We ran optB88-vdW//rev-vdW-DF2 on the Si2H6(a) + Cl(a) → SiH3SiH2(a) + HCl(a) reaction on the Si-terminated (10-11) slab of hexagonal MoSi2 (remark: not checked against measurements; a bond is so stretched that an adsorbate may be little more than its pieces) and found that its reaction energy (each species adsorbed separately) is 0.61 eV.
When the gas-phase dissociative ionization e⁻ + RuO2Cl2 → RuOCl2⁺ + O + 2 e⁻ is calculated with B2GP-PLYP-D3(BJ)//ωB97X-D3(BJ) (remark: not checked against measurements; spin-contaminated), the thermochemical threshold energy at 0 K is 14.12 eV.
We ran rev-vdW-DF2//r²SCAN+rVV10 on atomic H adsorbed on Si0.5Ge0.5(100)-(2×1), with one H on each dimer atom (surface concentration 0.82E14 cm-2) (remark: not checked against measurements; one random arrangement of the alloy; a bond of the surface opens) and found that its adsorption energy (negative if bound) is -1.59 eV and its adsorption energy (against half a free H2 molecule) is 0.84 eV.
When the reaction C2H5S* → C2H5* + S* at a full inhibitor layer of diethyl sulfide (bound by Et2S → C2H5S* + C2H5*; 2.6 per nm²) on Mo(110) (clean surface) (1.54 nm² periodic slab model) is calculated with RPBE//r²SCAN+rVV10 (remark: r2SCAN+rVV10 missed its lab check on layers' densities and losses; other bonds change too; the reference surface relaxed to a lower form), the activation barrier is 0.68 eV.
We ran B2GP-PLYP-D3(BJ)//ωB97X-D3(BJ) on the gas-phase dissociative ionization e⁻ + GaMe2(CH2SiMe3) → GaMe(CH2SiMe3)⁺ + CH3 + 2 e⁻ (remark: not checked against measurements) and found that its thermochemical threshold energy at 0 K is 8.76 eV.
When an isolated pair of neutral V and Bi atoms (lowest electronic state found, the interaction energy over the bare nuclei's repulsion) is calculated with scalar-relativistic r²SCAN (remark: not checked against measurements; r2SCAN's free V atom has a configuration that isn't the lowest in CCSD(T); lacks spin-orbit coupling, which matters here), the screening function (1.6 Å apart) is 0.000972, the screening function (1.8 Å apart) is 0.000415, the screening function (2 Å apart) is 0.000104, the screening function (2.2 Å apart) is -6.52e-05 and the screening function (2.4 Å apart) is -0.000145.
We ran detailed balance with unit sticking on r²SCAN+rVV10//rev-vdW-DF2 on NO adsorbed on Si-terminated Mo3Si(110) (remark: the same calculation in rev-vdW-DF2 missed its lab check on binding energies) and found that its log10 of the desorption rate constant in s⁻¹ (200 °C) is -6.3, its log10 of the desorption rate constant in s⁻¹ (300 °C) is -2.4 and its log10 of the desorption rate constant in s⁻¹ (400 °C) is 0.3.
When an H atom (of a hydroxyl; nearest O at 1.017 and 1.59 Å; its O has Zn at 1.91 Å (which has 4 O), Zn at 1.95 Å (4 O), Zn at 2.07 Å (4 O)) at interstitial H (charge +1; as a hydroxyl; nearest metals Zn at 2.2 Å, Zn at 2.4 Å, Zn at 2.5 Å, Ga at 2.7 Å and Zn at 2.9 Å) in amorphous GaZnO_x (Ga/Zn = 2/1) is calculated with r2SCAN (remark: such values missed their lab check, which had only other elements; a learned potential made the glass), the quadrupole coupling C_Q of ²H is 0.159 MHz and the field-gradient asymmetry η is 0.05.
We ran LDA on anatase TiO2 with 1 Bi for Ti and 1 F for O in 8 formula units (lowest arrangement found, stress-free, space group Cm, the ideal anatase cell's axes a ≤ b) (remark: not checked against measurements; functionals give different space groups) and found that its lattice constant a is 3.746 Å, its lattice constant b is 3.767 Å, its lattice constant c is 10.146 Å, its volume per formula unit is 35.79 Å³ and its largest deviation of a cell angle from 90° is 0.5 degrees.
We ran DD-RSH-CAM on an iridium atom occupying a zinc lattice site (Ir_{Zn}) in wurtzite zinc(II) oxide and found that its distance from the Ir atom to its nearest neighbour, O (charge 0) is 2.10 Å and its displacement of the Ir atom from the lattice site (charge 0) is 0.17 Å.
When an N atom (in C5H9N2, which has no bond to the surface; bonded to 3 C; one of 2 alike) of reacted 1,3-dimethylimidazol-2-ylidene (turned into C5H9N2 (with H from the slab, with no bond to the surface)) on (111)-oriented TiN with O on every N site of the next growth layer and H attached to one of every three such O atoms (areal coverage of 1.08 per square nanometer) is calculated with r²SCAN ΔSCF on r²SCAN+rVV10 geometries (remark: its lab check passed, but had no case like this; an idealized termination; other products may be lower; the hole is probably overscreened in this small cell; a charge-transfer final state, so the main line may lie higher), the core-level N 1s binding energy (from the Fermi level, calibrated to one measured line) is 401.99 eV, the core-level N 1s binding-energy shift (relative to the substrate's own line) is 4.77 eV and the final-state (screening) part of the N 1s shift (relative to the substrate's own line) is 0.73 eV.
We ran r²SCAN-D4//PBE0-D3(BJ) on the gas-phase reaction InCl2(NHtBu) → InCl2(NH2) + Me2C=CH2 (remark: not checked against measurements) and found that its activation enthalpy at 298 K (one step) is 234.5 kJ/mol.
When an In atom (bonded to 5 O; to 6 O without the defect; 2.49 Å from the defect) at an O vacancy (charge +2; the missing O was bonded to 3 In and 1 Ga; nearest metals In at 1.7 Å, Ga at 2.5 Å, In at 2.5 Å, In at 2.6 Å and Zn at 3.0 Å) in amorphous InGaZnO4 of low density (5.53 g/cm³) is calculated with HSE06 on r²SCAN geometries (remark: such values missed their lab check, which had only other elements; a learned potential made the glass; includes a lasting rearrangement of the glass), the quadrupole coupling C_Q of ¹¹⁵In is -266 MHz.
We ran ωB97M(2)//PBE0-D3(BJ) on the gas-phase reaction [BPh3]2 → 2 BPh3 (remark: not checked against measurements; the dimer is a loose pair) and found that its dissociation enthalpy at 298 K is 57.5 kJ/mol.
We ran PBE0-D3(BJ)/SMD//B3LYP-D4 on the aqueous cleavage of the Si-H bond of SiH(SiH3)2-H (a cluster model of silicon) by HF2⁻ with NH4⁺ (3 additional explicit water molecules, 1 M preassociated etchant, associative pathway) (remark: this method missed its lab check) and found that its Gibbs energy of the reactant complex relative to the separated reactants (25 °C) is 29.8 kJ/mol, its Gibbs energy of the first transition state relative to the separated reactants (Si-F forms and 2 H transfers, 25 °C) is 73.4 kJ/mol, its Gibbs energy of the intermediate relative to the separated reactants (adduct, 25 °C) is 68.2 kJ/mol, its Gibbs energy of the second transition state relative to the separated reactants (Si-H breaks and H transfer, 25 °C) is 83.1 kJ/mol and its Gibbs energy of the product complex relative to the separated reactants (25 °C) is -20.5 kJ/mol.
When gaseous GeCp2 (name: bis(cyclopentadienyl)germanium) is calculated with ωB97X-D3(BJ), the shortest Ge-C distance (center to ligand) is 2.299 Å, the longest Ge-C distance (center to ligand) is 2.788 Å and the Cp-Ge-Cp angle is 151 degrees.
When an isolated In⁰–Te⁰ atom pair (spin treatment: unrestricted, state: lowest found) is calculated with scalar-relativistic r²SCAN, the expectation value of S² (1.4 Å apart) is 0.75, the expectation value of S² (1.5 Å apart) is 0.75, the expectation value of S² (1.6 Å apart) is 0.76, the expectation value of S² (1.8 Å apart) is 0.76, the expectation value of S² (2 Å apart) is 0.76 and the expectation value of S² (2.2 Å apart) is 0.76.
When the three-layer (111) twin lamella in zinc(II) sulfide in F-43m (for the two interfaces together) is calculated with PBEsol on r²SCAN geometries, the step in an electron's potential energy across the fault (going towards the cation face) is 0.015 eV.
We ran r²SCAN-D4/SMD//B3LYP-D4 on H3O⁺-assisted hydrolysis of Ga(OH)2(H2O)–NHGa(OH)2(H2O) (a cluster mimicking GaN) at the Ga–N bond in water (1 M etchant, +3 explicit H2O, hydrolytic cleavage) (remark: this method missed its lab check; includes the metal's uptake of water; the metal may hold too few waters; forms with a further bridge, which can be much lower, were left out) and found that its Gibbs energy of the reactant complex relative to the separated reactants (25 °C) is -31.2 kJ/mol, its Gibbs energy of the transition state relative to the separated reactants (Ga-N breaks, 25 °C) is 33.1 kJ/mol and its Gibbs energy of the product complex relative to the separated reactants (25 °C) is -53.4 kJ/mol.
When Sn_Co substitution at the Σ11 (113)[1-10] STGB in CaF2-type CoSi2 (solute coverage of 2.13 nm⁻²) is calculated with r2SCAN, the shortest Sn-Si distance is 2.54 Å, the shortest Sn-Co distance is 2.70 Å and the expansion normal to the boundary, relative to the clean one is 0.33 Å.
When the initial uptake of tricarbonyl(trimethylenemethane)ruthenium after the inhibitor acetylacetone (enol) (100 Pa; a full layer wherever it stays) on bare C54-TiSi2(001) versus amorphous SiO2 with 4.1 OH per nm² (precursor at 10 Pa) is calculated with transition-state theory on rev-vdW-DF2//r²SCAN+rVV10 (no better than guessing on published processes) (remark: this method missed its lab check on sticking probabilities; first steps on ideal surfaces, not a film's selectivity; one patch of a glass that a learned potential made; the limits are for a further step that takes 1 s or no time; the reference surface relaxed to a lower form; the slab has a lower form; this approach missed its lab check on selectivity; uptake on TiSi2(001) is rough), the lower limit of log10 of the uptake rate on TiSi2(001) over that on SiO2 (150 °C) is -25.5, the lower limit of log10 of the uptake rate on TiSi2(001) over that on SiO2 (250 °C) is -21.0, the lower limit of log10 of the uptake rate on TiSi2(001) over that on SiO2 (350 °C) is -17.7, the upper limit of log10 of the uptake rate on TiSi2(001) over that on SiO2 (150 °C) is -21.2, the upper limit of log10 of the uptake rate on TiSi2(001) over that on SiO2 (250 °C) is -15.1 and the upper limit of log10 of the uptake rate on TiSi2(001) over that on SiO2 (350 °C) is -10.7.
When a Zn atom (bonded to 5 O; 3.64 Å from the defect) at interstitial H (charge -1; as H on metal; nearest metals Ga at 1.7 Å, Ga at 1.8 Å, In at 2.7 Å, Zn at 3.0 Å and Ga at 3.3 Å) in amorphous 2:1:2 indium-gallium-zinc oxide is calculated with r2SCAN (remark: not checked against measurements; a learned potential made the glass; usually not the lowest form at this charge; without the cell's charged background, about 0.2 eV higher per unit of positive charge; with the core hole its sign may differ), the initial-state Zn 1s binding-energy shift (relative to its element's mean in the defect-free film) is 0.09 eV and the initial-state Zn 1s binding-energy shift (relative to the same atom without the defect) is -0.16 eV.
When gaseous GaH3(SMe2) (name: (dimethyl sulfide)trihydridogallium) is calculated with B2GP-PLYP-D3(BJ)//ωB97X-D3(BJ) (remark: not checked against measurements; the ion is at best metastable; a dipole-bound anion wouldn't show in this basis), the adiabatic electron affinity (the anion is in loosely held pieces) is -0.29 eV.
We ran B2GP-PLYP-D3(BJ)//ωB97X-D3(BJ) on the MoCl(CO)2 + Cl channel of gas-phase MoCl2(CO)2 dissociation (remark: not checked against measurements; a ground state's spin is unsure) and found that its bond dissociation energy at 0 K is 4.07 eV.
We ran HSE06 on r²SCAN+rVV10 geometries on HfO2:La,Mo (6.25 and 3.12 cat%, respectively) in the monoclinic P21/c phase (zero pressure, one Hf29La2MoO64 SQS) (remark: not checked against measurements) and found that its computed band gap (counting any defect levels) is 3.1 eV.
When HCl-mediated Nb–O bond scission in the Nb2O5 model cluster NbO(OH)2-ONbO(OH)2 in water (1 M pre-complexed etchant, +3 explicit H2O, new metal-ligand bond forms first) is calculated with PBE0-D3(BJ)/SMD//B3LYP-D4 (remark: this method missed its lab check; includes the metal's uptake of water; the metal may hold too few waters; forms with a further bridge, which can be much lower, were left out), the Gibbs energy of the product complex relative to the separated reactants (25 °C) is 2.9 kJ/mol.
When the aqueous cleavage of the Ga-O bond of Ga(OH)2(H2O)-OIn(OH)2(H2O) (a cluster model of an oxide of In, Ga, Zn or Sn, such as IGZO or ITO) by HF with H3O⁺ (1 M pre-complexed etchant, +3 explicit H2O, new metal-ligand bond forms first) is calculated with B3LYP-D4/C-PCM (remark: this method missed its lab check; the metal has fewer neighbors than in many solids, so may react far more easily than its film; the metal may hold too few waters; ωB97M-V's barriers on metals are below measured ones; forms with a further bridge, which can be much lower, were left out), the Gibbs energy rise at 25 °C (between the two points that set ωB97M-V's barrier) is 51.3 kJ/mol.
We ran r²SCAN-D4/SMD//B3LYP-D4 on the wet-etch step in which aqueous HF2⁻ breaks the Ge-Sn bond of the GeSn cluster model GeF3-SnH3 (1 M etchant, 3 more waters treated explicitly, associative channel) (remark: this method missed its lab check) and found that its Gibbs energy of the third intermediate relative to the separated reactants (with the bond broken and a new group on the center, 25 °C) is 81.2 kJ/mol, its Gibbs energy of the fourth transition state relative to the separated reactants (H transfer, 25 °C) is 88.1 kJ/mol and its Gibbs energy of the product complex relative to the separated reactants (25 °C) is -37.4 kJ/mol.
When an isolated slab with 3 metal-atom layers built from bulk P21/c ZrO2 in the (011) orientation (bare surfaces) is calculated with one-shot HSE06 on r²SCAN+rVV10 orbitals and geometries (remark: this method missed its lab check; the k-mesh can miss a band edge), the ionisation energy (from the bulk band edge, face with the higher vacuum level) is 7.81 eV and the ionisation energy (from the bulk band edge, face with the lower vacuum level) is 7.17 eV.
When the band of the rock of SiH2 bonded to two Si (the lower in wavenumber of 2 such; one mode per cell) at the reacting site before the step H* + H* → H2(g) (with one atom from each of two neighbouring top atoms that aren't dimerised (SiH-H and SiH-H); each site atom also has an outer H) on H/Si(001)-(2×1) (slab model with a cell area of 2.4 nm²) is calculated with r²SCAN+rVV10 (remark: less sure, as it couples to atoms that were held), the harmonic wavenumber is 381 cm-1 and the harmonic wavenumber with D in place of H is 302 cm-1.
We ran RPBE//r²SCAN+rVV10 on an otherwise bare NiSi(010) slab (Pnma, with b the smallest lattice parameter) carrying 0.9 Br adatoms per nm² (in-plane supercell area: 1.13 nm2) (remark: the starting surface has a lower form) and found that its work function is 4.71 eV and its change in work function from the unmodified surface is 0.17 eV.
We ran r²SCAN+rVV10//rev-vdW-DF2 on dissociation of adsorbed CH3C(CH2)NCHC into CH2C(CH2)NCHC* and H* on Si-terminated NiSi2(111) (remark: the same calculation in rev-vdW-DF2 missed its lab check) and found that its activation barrier from the adsorbed reactant is 0.65 eV.